Calculated properties

| compound | space group | case | theory | result |
|---|---|---|---|---|
| HfZrAuN | Cmcm, orthorhombic | - | r2SCAN | field gradient Vzz (Au) 27.2 ×10²¹ V/m²; field gradient's asymmetry (Au) 0.01; quadrupole coupling size (Au) 360 MHz; highest NQR line (Au) 180 MHz |
| double perovskite La2MgGeO6 | - | - | GW (G0W0 from r²SCAN) | calculated least direct gap 6.71 eV; calculated band gap with spin-orbit coupling 6.58 eV; calculated least direct gap with spin-orbit coupling 6.69 eV |
| HfAu3Al | Pm-3m, cubic | - | r2SCAN | quadrupole coupling size (Hf) 996 MHz; highest NQR line (Hf) 213 MHz |
| Ca2NF | Fd-3m, cubic | F(i), under the most favorable growth conditions for the defect | r²SCAN with HSE06 band edges | formation energy with Fermi level at valence band top (charge +2) -0.04 eV; formation energy with Fermi level at valence band top (charge 0) 0.56 eV |